[r2SCAN] TiV8Mo3 (space group P3m1), Pb substituting for Mo (next to 3 Mo, 1 Ti and 12 V), 1 in 9: substitutional energy = 1.29 eV
[optB86b-vdW] ZrNb2CN2 (space group P-3m1, No. 164), Ta incorporated on the Zr sublattice, 1 of 4 replaced (remark: doubtful: it includes the strain energy of another functional's geometry): substitutional energy = 1.88 eV
[SG4] Zr2SnSiTe2 (space group P-4m2, No. 115), Hf incorporated on the Zr sublattice, 1 of 8 replaced: substitutional energy = 0.41 eV
[r2SCAN] CrRuIr6 (space group P4/mmm, No. 123), Ag incorporated on the Ru sublattice, 1 of 4 replaced: substitutional energy = 1.39 eV
[rVV10] WMo2VTe8 (space group P-6m2, No. 187), Nb incorporated on the W sublattice, 1 of 4 replaced: substitutional energy = -1.16 eV
[SevenNet-l3i5+D3(BJ) (machine-learned potential)] In3Ga2AlAs6 (space group Pm, No. 6), Pb incorporated on the Al sublattice, 1 of 4 replaced: substitutional energy = 1.30 eV
[PBEsol] Mg2YPd5 (space group I4/mmm, No. 139), In incorporated on the Mg sublattice, 1 of 8 replaced: substitutional energy = 0.07 eV
[r2SCAN] Ta3B4 (space group Immm, No. 71), Br incorporated on the B sublattice (3-fold site), 1 of 20 replaced: substitutional energy = 11.15 eV
[MS1] alpha-AgGaO2, Au incorporated on the Ga sublattice, 1 of 7 replaced (remark: doubtful: it includes the strain energy of another functional's geometry): substitutional energy = 6.11 eV
[LDA] ScVCr2O6 (space group R3), Zn substituting for Cr (site 1 of 2), 1 in 8 (remark: doubtful: it includes the strain energy of another functional's geometry): substitutional energy = 0.73 eV
[PBEsol] Ca2Pt3CuGa4 (space group P-4m2), Ag substituting for Cu, 1 in 4: substitutional energy = -0.03 eV
[vdW-DF3-opt2] In7GaP6Sb2 (space group Cm, No. 8), Hg incorporated on the In sublattice (site 4 of 5), 1 of 14 replaced (remark: doubtful: it includes the strain energy of another functional's geometry): substitutional energy = 1.10 eV
[r2SCAN] In4Ga3AlN8 (space group Cmm2), Pb substituting for In (site 3 of 3), 1 in 8: substitutional energy = 2.43 eV
[PBEsol] LaSc2Ni (space group P4/mmm), Mn substituting for Ni, 1 in 8: substitutional energy = 1.21 eV
[optB88-vdW] TiNbSi (space group P31m, No. 157), W incorporated on the Ti sublattice, 1 of 9 replaced (remark: doubtful: it includes the strain energy of another functional's geometry): substitutional energy = 1.23 eV
[PET-OMat-S (machine-learned potential)] MgCdSSe (space group Cm, No. 8), Cu incorporated on the Mg sublattice (next to 1 S and 3 Se), 1 of 8 replaced: substitutional energy = 2.58 eV
[HSE06] MnAu4Al2 (space group I4/mmm, No. 139), Cu incorporated on the Mn sublattice, 1 of 4 replaced (remark: doubtful: it includes the strain energy of another functional's geometry): substitutional energy = 0.39 eV
[BLYP] Hf6In2S (space group Fm-3m, No. 225), Sn incorporated on the In sublattice, 1 of 8 replaced (remark: doubtful: it includes the strain energy of another functional's geometry): substitutional energy = 0.23 eV
[MACE-MPA-0 (machine-learned potential)] AgTaCl6 (space group R-3, No. 148), Ni incorporated on the Ag sublattice, 1 of 4 replaced: substitutional energy = 0.25 eV
[PBEsol] Cu3Au-type Pt3In, Cu incorporated on the Pt sublattice, 1 of 24 replaced: substitutional energy = 0.14 eV
[PBEsol] stannite Cu2ZnSiTe4, Co incorporated on the Zn sublattice, 1 of 4 replaced: substitutional energy = 1.36 eV
[PET-OMAD-S (machine-learned potential)] TlBiSSe (space group R3m), Pb substituting for Tl, 1 in 7: substitutional energy = 0.06 eV
[OFR2] Ag2Ga2SeTe3 (space group C2, No. 5), P incorporated on the Te sublattice (site 2 of 2), 1 of 12 replaced (remark: doubtful: it includes the strain energy of another functional's geometry): substitutional energy = 0.85 eV
[PBEsol] BeHg3S4 (space group I-42m, No. 121), Ag incorporated on the Hg sublattice (site 1 of 2), 1 of 24 replaced: substitutional energy = 0.79 eV